Crystal  System  Theory  Remark  Interfacial N–Pt contact density (N in the film, Pt in the electrode) [per nm²]  d_min(N_film–Pt_electrode) [Å]  Mean interfacial bond length between film N and electrode Pt [Å]  Interfacial Sc–Pt contact density (Sc in the film, Pt in the electrode) [per nm²]  d_min(Sc_film–Pt_electrode) [Å]  Mean interfacial bond length between film Sc and electrode Pt [Å]
short-circuited Pt(111)/wurtzite Al0.67Sc0.33N(0001)/Pt(111) capacitor  8 cation planes thick, ordered alloy with zigzag chains of the rarer cation, fcc Pt strained to fit the film, abrupt single-domain model, with 2/3 N added for each outermost cation at its top interface, polarized toward the top interface, at the interface that the polarization points toward  r2SCAN+rVV10  not checked against measurements  21.7  1.98  2.01  10.9  2.87  3.16